Calculated properties

At the HSE level, Ba4SSe3 in P4/mmm (remark: without LO-TO splitting) shows a highest zone-center phonon of 195 cm⁻¹. According to HSE, Rb5CuO2Te in P4/mmm, no. 123 (remark: without LO-TO splitting) has a highest zone-center phonon of 617 cm⁻¹. According to PET-OMat-S (machine-learned potential), NiCo2GeSi2 in P4mm, no. 99 (on the lattice of RuCo2GeSi2) (remark: without LO-TO splitting) has a highest zone-center phonon of 340 cm⁻¹. At the GGA-PBEsol level, PbMg4SeTe4 in I4/mmm, no. 139 (remark: without LO-TO splitting) shows a highest zone-center phonon of 216 cm⁻¹. At the PET-MAD-S 1.6 (machine-learned potential) level, ordered CaHf0.5Zr0.5Sb0.5P1.5 in Pm, no. 6 (at 1 GPa) (remark: without LO-TO splitting) shows a highest zone-center phonon of 318 cm⁻¹. According to r²SCAN, BaIn2PbCl6 in R3 (on the lattice of SrIn2PbCl6) (remark: without LO-TO splitting) has a highest zone-center phonon of 235 cm⁻¹. According to LDA, SrAg2GaGe in I4mm, no. 107 (remark: without LO-TO splitting) has a highest zone-center phonon of 231 cm⁻¹. According to GGA-PBEsol, K2YRuO6 in Fm-3m, no. 225 (remark: without LO-TO splitting) has a highest zone-center phonon of 806 cm⁻¹.